Computed values

A (010)-oriented surface of SnTaNbO$_6$ (space group No. 8) (d$_{slab}$ = 3.8 Å) was studied in HSEsol, where its electron affinity χ equals 3.01 eV.